Calculated properties

NbRh3 [Pm-3m], ε_biax = +3% in the (110) plane | HSE06 hybrid DFT | electronic density of states near the Fermi level (within about 0.2 eV): 0.388 states/eV per atom | mean Fermi velocity ⟨vF⟩: 6.540 10⁵ m/s | elastic strain energy: 44.95 meV atom⁻¹ | average in-plane stress (σxx + σyy)/2 (tensile > 0): 15.80 GPa
RuPt2 [Immm] | HSE06 hybrid DFT | electronic density of states near the Fermi level (within about 0.2 eV): 1.074 states/eV per atom | mean Fermi velocity ⟨vF⟩: 4.098 10⁵ m/s
CaFe2Al3 [P4/mmm], [110]–[001] shear strain: +1.12% | MS2 | electronic density of states near the Fermi level (within about 0.2 eV): 0.466 states/eV per atom | spin polarization P close to the Fermi level: -10.09 % | largest single-site spin moment (m_max): 2.137 μB
LuTi2Ga4 [I4/mmm], +3.6% strain along the [001] axis, no transverse cell relaxation | r²SCAN+D3(BJ)-ATM | electronic density of states near the Fermi level (within about 0.2 eV): 0.754 states/eV per atom | elastic strain energy: 11.46 meV atom⁻¹ | uniaxial tensile stress (negative in compression): 5.842 GPa
Mo2NiRh [Cmmm] | SCAN | electronic density of states near the Fermi level (within about 0.2 eV): 0.806 states/eV per atom | mean Fermi velocity ⟨vF⟩: 3.683 10⁵ m/s
BaGa3Al [I4mm] | HISS | electronic density of states near the Fermi level (within about 0.2 eV): 0.188 states/eV per atom
Nb5Hf [C2/m], [100] axis strained uniaxially by -0.5% | r²SCAN+SOC | electronic density of states near the Fermi level (within about 0.2 eV): 1.419 states/eV per atom
InAlSi2 [P4/mmm] | DFT (PBEsol) | electronic density of states near the Fermi level (within about 0.2 eV): 0.456 states/eV per atom | mean Fermi velocity ⟨vF⟩: 9.804 10⁵ m/s | modulus of rigidity (Hill average): 8.74 GPa | VRH Young's modulus: 25.00 GPa | elastic modulus C11: 77.91 GPa | elastic modulus C12: 70.14 GPa
Mg2TeF2 [I4/mmm] | WC | electronic density of states near the Fermi level (within about 0.2 eV): 0.124 states/eV per atom
SrPdAg4 [P-6m2], keeping the SrPdCu4 lattice | DFT (PBEsol) | electronic density of states near the Fermi level (within about 0.2 eV): 0.228 states/eV per atom
Y2Ru3Ni [R-3m] | r2SCAN meta-GGA | electronic density of states near the Fermi level (within about 0.2 eV): 0.620 states/eV per atom | free-carrier plasma energy averaged over all directions: 3.396 eV | Drude plasma frequency for light polarized in the basal plane: 4.059 eV | orientationally averaged ρλ figure of merit: 19.64 10⁻¹⁶ Ω m² | ab-plane ρ × λ: 13.82 10⁻¹⁶ Ω m²
Hf2TaN [Cmmm], on the lattice of Hf2ZrN | HISS | electronic density of states near the Fermi level (within about 0.2 eV): 0.356 states/eV per atom
Sr4ZnTl [P4/mmm] | HSE12s | electronic density of states near the Fermi level (within about 0.2 eV): 0.738 states/eV per atom | modulus of rigidity (Hill average): 14.51 GPa | VRH Young's modulus: 34.24 GPa | elastic modulus C11: 43.08 GPa | elastic modulus C12: 3.26 GPa | elastic modulus C13: 9.80 GPa
PdPt5Ag2 [Immm], [001] axis strained uniaxially by -0.8% | r²SCAN+SOC | electronic density of states near the Fermi level (within about 0.2 eV): 0.858 states/eV per atom
Au5Si [P-62m] | HSE06 hybrid DFT | electronic density of states near the Fermi level (within about 0.2 eV): 0.289 states/eV per atom
TiMnTe4 [P-3m1] | DFT-LDA | electronic density of states near the Fermi level (within about 0.2 eV): 0.624 states/eV per atom | spin polarization P close to the Fermi level: -32.45 % | largest single-site spin moment (m_max): 2.345 μB | modulus of rigidity (Hill average): 23.14 GPa | VRH Young's modulus: 58.35 GPa | elastic modulus C11: 91.47 GPa
LaCu2AsP [I4mm] | HSE06 hybrid DFT | electronic density of states near the Fermi level (within about 0.2 eV): 0.267 states/eV per atom
MoPt2Al [P4/mmm] | DFT-LDA | electronic density of states near the Fermi level (within about 0.2 eV): 0.738 states/eV per atom | mean Fermi velocity ⟨vF⟩: 4.258 10⁵ m/s
Si7C [Pm] | SCAN | electronic density of states near the Fermi level (within about 0.2 eV): 0.051 states/eV per atom
MoGeSi [Fdd2] | PBEsol+SOC | electronic density of states near the Fermi level (within about 0.2 eV): 0.272 states/eV per atom
Ir2NiAu2 [R-3m] | DFT-LDA | electronic density of states near the Fermi level (within about 0.2 eV): 1.009 states/eV per atom | spin polarization P close to the Fermi level: -12.12 % | largest single-site spin moment (m_max): 0.192 μB
LaZr2CoIr [Cmcm] | r²SCAN+rVV10 | electronic density of states near the Fermi level (within about 0.2 eV): 0.696 states/eV per atom
Ba2Sb [Fm-3m] | rev-vdW-DF2 | electronic density of states near the Fermi level (within about 0.2 eV): 0.862 states/eV per atom | mean Fermi velocity ⟨vF⟩: 3.256 10⁵ m/s | modulus of rigidity (Hill average): 8.55 GPa | VRH Young's modulus: 23.12 GPa | elastic modulus C11: 45.01 GPa | elastic modulus C12: 16.64 GPa
Hf2Sn2O [P-3m1] | DFT (PBEsol) | electronic density of states near the Fermi level (within about 0.2 eV): 0.478 states/eV per atom | elastic modulus C11: 133.3 GPa | elastic modulus C12: 68.47 GPa | elastic modulus C13: 44.59 GPa | elastic modulus C33: 96.14 GPa | elastic modulus C44: -4.71 GPa